Simulation summary

Within collision-limit rate theory on ωB97M-V//ωB97X-D3(BJ), the gas-phase ligand exchange Ni(tmeda)Cl2 + AlH3 → NiH(tmeda)Cl + AlH2Cl (tmeda: tetramethylethylenediamine) (remark: not checked against measurements; no saddle was found, and the real rate may be far lower; a ground state's spin is unsure; the pair may be trapped as a complex) is found to have a decadic logarithm of an upper limit on the probability that a collision results in reaction at 100 °C in the high-pressure limit of -0.2, a decadic logarithm of an upper limit on the probability that a collision results in reaction at 200 °C in the high-pressure limit of -0.1, a decadic logarithm of an upper limit on the probability that a collision results in reaction at 300 °C in the high-pressure limit of -0.1 and a decadic logarithm of an upper limit on the probability that a collision results in reaction at 400 °C in the high-pressure limit of -0.1.
Within collision-limit rate theory on ωB97M-V//ωB97X-D3(BJ), the gas-phase ligand exchange Ni(CH2CHCH2)Cp + Al(CH3)3 → Ni(CH3)Cp + Al(CH2CHCH2)(CH3)2 (remark: not checked against measurements; no saddle was found, and the real rate may be far lower; needs a change of spin, so may be far slower) is found to have a log10 of an upper bound on the reaction probability per collision (100 °C, triplet path, high-pressure limit) of -11.4, a log10 of an upper bound on the reaction probability per collision (200 °C, triplet path, high-pressure limit) of -8.5, a log10 of an upper bound on the reaction probability per collision (300 °C, triplet path, high-pressure limit) of -6.6 and a log10 of an upper bound on the reaction probability per collision (400 °C, triplet path, high-pressure limit) of -5.3.